DFT results

Calculations on the (22-43) surface of Zr8Re (R-3) with DFT (r2SCAN) yield a surface energy of 1.74 J m⁻².